Computed values

DFT (r2SCAN) run on lithium ytterbium sulfide (space group R-3m) finished: largest sphere-integrated spin magnetisation = 0.76 μ_B
r2SCAN+U run on MgCoGeO₄ (space group Imma) finished: largest sphere-integrated spin magnetisation = 2.58 μ_B, energy of the lowest competing magnetic order relative to the lowest altermagnetic order = -4.0 meV per magnetic atom
r2SCAN+U run on Zn₂FeTeO₆ (space group P1) finished: largest sphere-integrated spin magnetisation = 3.42 μ_B
r2SCAN+rVV10 run on lanthanum phosphide (La₃P₂) (space group R-3m) finished: largest sphere-integrated spin magnetisation = 0.25 μ_B